First-principles data

formula & system & method & remark & ¹⁷O QCC (C_Q) [MHz] \\
\hline
InGaZnO$_4$ (amorphous, low density, 4.75 g/cm³) & O atom (bonded to 1 In and 2 Ga; 2.65 Å from the defect) at an O vacancy holding one H (charge +1; as H on metal; the missing O was bonded to 2 Ga and 1 Zn; nearest metals Ga at 1.7 Å, Ga at 1.9 Å, Zn at 2.3 Å, Ga at 3.6 Å and In at 3.8 Å) & HSE06 on r2SCAN geometries & such values missed their lab check; a learned potential made the glass & 5.12 \\